{"compound": "(0001) surface of β-Si3N4 terminated by NH2 (6.0 nm⁻²) and NH (6.0 nm⁻²)", "system": "etch step (*N)2(*NH)SiCl + HF(g) → (*N)2SiClF···*NH2 (HF adding across the Si-N back bond (to *NH)), 1.50 nm² cell", "method": "HSE06-D3(BJ)//r²SCAN+rVV10", "remark": "r2SCAN+rVV10 missed its lab check on barriers", "activation barrier (from the adsorbed state) [eV]": 1.65, "transition-state energy (relative to the separated reactants) [eV]": 0.96, "reverse barrier [eV]": 0.61}